- rhombohedral BaTiO3 (R3m), Mo(Ti): r2SCAN (remark: the spin is unsure) local magnetic moment on the Mo atom in charge state -1, within its PAW sphere 2.03 μB